[strained cells' stresses (r²SCAN)] BaMgCdSb2 (Pnma, no. 62), temperature: 600, bands: hse06, carriers: electrons, doping: 19: longitudinal elastic stiffness given to AMSET = 64 GPa
[strained cells' stresses (r²SCAN)] BeTe (F-43m): longitudinal elastic stiffness given to AMSET = 116 GPa
[strained cells' stresses (r²SCAN)] Cu2HgSiTe4 (Pmn21, no. 31): longitudinal elastic stiffness given to AMSET = 83 GPa
[strained cells' stresses (r²SCAN+U)] SnWO4 (Pnna, no. 52), temperature: 900, bands: hse06, carriers: electrons, doping: 19: longitudinal elastic stiffness given to AMSET = 144 GPa